Simulation summary

Crystal; Symmetry; Theory; Remark; net magnetization [μB per atom]
trigonal Au5Sb7; P-3m1; DFT-r2SCAN; -; 0.00
GeTe2Se2S6O18F6; P-1; HSE06+D3; -; 0.00
Sc2AsTe; P63/mmc; DFT-PBEsol; -; 0.00
orthorhombic BeCN2; Amm2; r2SCAN+rVV10; -; 0.00
hexagonal V4GaN3; P-6m2; DFT (LDA); -; 0.00
tetragonal Co2CaSi2; I4/mmm; DFT-PBEsol; -; 0.00
HoCoSb; F-43m; DFT-r2SCAN; 4f moments left out; 0.00
Ca3Ti2O7; Pnma; DFT-r2SCAN; -; 0.00
Cs2CuNbTe4; Pca21; DFT-r2SCAN; -; 0.00
monoclinic AuIrBa6; C2; DFT-r2SCAN; -; 0.00
triclinic OsCuCa2O6; P-1; r2SCAN+U; the magnetic order is undecided; 0.10
NaSbTe2; R-3m; r2SCAN+rVV10; -; 0.00
rhombohedral Zn3Ag; R-3m; DFT-r2SCAN; -; 0.00
hexagonal Ga3ScO3N2; P6_3/mmc; DFT-HSE06; -; 0.00
Ca2RhVO6; P21/c; r2SCAN+U; -; 0.00
cubic AlIn2S4; Fd-3m; DFT-r2SCAN; -; 0.00
orthorhombic strontium metatantalate; Pnma; DFT-r2SCAN; -; 0.00
monoclinic LaSbO; P2_1/m; DFT-r2SCAN; -; 0.00
Zr8Tc; R32; DFT-r2SCAN; -; 0.00
YHfTaB6; P6mm; DFT-r2SCAN; -; 0.00
orthorhombic WRbCsO2F4; Ama2; DFT-r2SCAN; -; 0.00
orthorhombic V3CrSr4O12; Cmmm; r2SCAN+U; -; 0.00
hexagonal BeCaGe; P6_3/mmc; DFT-r2SCAN; -; 0.00
3R-tungsten disulfide; -; r2SCAN+rVV10; -; 0.00
orthorhombic SnIn2Te3; Immm; DFT-r2SCAN; -; 0.00
monoclinic InLaP2S6; P2_1; DFT-r2SCAN; -; 0.00
orthorhombic PdCuO2; Pmmm; DFT-r2SCAN; -; 0.00
tetragonal Si41C39; P-4; DFT-r2SCAN; -; 0.00
cubic SnIn3Se4; Pm-3m; DFT-r2SCAN; -; 0.00
orthorhombic TiPbRa2O6; Amm2; DFT-r2SCAN; -; 0.00
tetragonal InRu3Sc4; P4/mmm; DFT-r2SCAN; -; 0.00
orthorhombic indium monosulfide; Immm; DFT-r2SCAN; -; 0.00